SrGe2I6, neutral Ge-on-I antisite (next to 1 Ge and 2 Sr) in a sheet, 27-atom cell by HSE12s (remark: doubtful) → calculated largest Eg near the Fermi energy 1.357 eV
TaTi5Sb2 (No. 115), neutral Ti vacancy defect (site 2 of 2), supercell size: 32 atoms by HSE06 hybrid DFT → DOS within ~0.4 eV of EF 0.933 states/eV per atom
Ag3Cu3Sc4 (No. 38) by r2SCAN meta-GGA → DOS within ~0.4 eV of EF 0.605 states/eV per atom, Voigt–Reuss–Hill shear modulus 35.72 GPa, aggregate Young's modulus Y (VRH) 95.57 GPa, mixing energy relative to Sc2Ag3 and Sc2Cu3 in the I4/mmm structure 29.61 meV per atom, Poisson's ratio (Hill) 0.338, longitudinal wave velocity of the polycrystalline aggregate 4.705 km/s
Sn3Te4 (No. 166), neutral Te-on-Sn antisite defect (site 2 of 2), supercell size: 28 atoms by r²SCAN+rVV10 → mean outward relaxation of the nearest neighbours around the defect 0.007 Å, largest atomic shift in the host crystal 0.066 Å
Zn3Rh2IrZr3 (No. 189), (10-10) slab, 18.8-Å-thick slab by optB88-vdW → DOS within ~0.2 eV of EF 0.745 states/eV per atom
Ga2In2BAs5 (No. 8), (0 1 0) slab, 7.9-Å-thick slab by DFT (PBEsol) → E_vac − E_CBM 4.15 eV
AuPS2 (No. 6), ultrathin sheet, 1 monolayer by MS-PBEl (remark: doubtful) → VBM depth below vacuum 4.83 eV
La2PAs (No. 166), (11-20) slab, 4.3-Å-thick slab by MVS → E_vac − E_CBM 2.26 eV
vanadium diselenide (VSe2), ultrathin sheet by DFT (PBEsol) → VBM depth below vacuum 5.54 eV
LaTl5Te4 (C2/m), (100) surface, 9.9 Å film by HSE06 hybrid DFT → average nearest-neighbor distance 3.255 Å, slab thickness between the outermost nuclei 7.853 Å, minimum nearest-neighbour distance 3.186 Å
ruthenium trioxide (RuO3) (No. 182), (11-20) slab, 11.8-Å-thick slab by TM (remark: doubtful: it includes the strain energy of another functional's geometry) → γ_surf 0.88 J/m²
DyRh2Si2 (I4/mmm), Zr substituting for Dy, 1 in 5 by DFT (PBEsol) → length of lattice vector a 3.995 Å, c-axis length 9.889 Å, ⟨d⟩ from the doped site to its 16 NNs 3.110 Å, change in cell volume per atom -1.429 %
Zn2Fe (No. 63), (0 0 1) slab, 10.5-Å-thick slab by r²SCAN+rVV10 (remark: doubtful) → electron spin polarization in an energy window around EF -42.76 %
AlYSi2 (No. 164), neutral Si vacancy defect (3-fold site), supercell size: 32 atoms by r2SCAN meta-GGA (remark: doubtful) → DOS within ~0.4 eV of EF 0.228 states/eV per atom
Pb3Li8 (No. 12), Cd replacing Pb (14-fold site), 1 in every 9 substituted by r²SCAN+SOC → DOS within ~0.4 eV of EF 0.232 states/eV per atom
Ag2BaGeSeTe3 (No. 1), Cl replacing Te (site 3 of 3), 1 in every 12 substituted by r2SCAN meta-GGA → length of lattice vector a 6.830 Å, unit-cell edge length b 6.787 Å, c-axis length 7.089 Å, ⟨d⟩ from the doped site to its 3 NNs 2.993 Å, change in cell volume per atom -1.460 %